First-principles data

When a dilute In solute in Ir (iridium) is calculated with r2SCAN (remark: it replaces Ir), the heat of solution from its element is 0.44 eV, the heat of solution at saturation is 0.86 eV, the change of volume is 4.6 Å³ per solute atom and the strongest binding with a neighbouring vacancy is 0.19 eV. When a dilute V solute in rocksalt scandium monoselenide is calculated with r2SCAN (remark: it replaces Sc; with a chemical potential of -0.27 eV for the replaced atom), the heat of solution from its element is 1.67 eV. When a dilute Al solute in omega-phase zirconium is calculated with r2SCAN (remark: it replaces Zr), the heat of solution from its element is -0.59 eV, the heat of solution at saturation is 0.64 eV and the change of volume is -10.3 Å³ per solute atom. We ran r2SCAN on a dilute Y solute in L12 Cu3Ag (Pm-3m) (remark: it replaces Ag; with a chemical potential of 0.0 eV for the replaced atom) and found that its heat of solution from its element is 0.09 eV. When a dilute Ag solute in B2 ruthenium aluminide is calculated with r2SCAN (remark: it replaces Ru; with a chemical potential of -0.44 eV for the replaced atom), the heat of solution from its element is 0.19 eV. We ran r2SCAN on a dilute V solute in L12 Cu3Al (remark: it replaces Cu; with a chemical potential of -0.06 eV for the replaced atom) and found that its heat of solution from its element is 0.66 eV. We ran r2SCAN on a dilute Ca solute in CoRu (Pmma, #51) (remark: it replaces Ru; with a chemical potential of 0.0 eV for the replaced atom) and found that its heat of solution from its element is 1.92 eV. We ran r2SCAN on a dilute Al solute in anti-CdI2-type dititanium oxide (remark: it replaces Ti; with a chemical potential of -0.33 eV for the replaced atom) and found that its heat of solution from its element is 0.63 eV.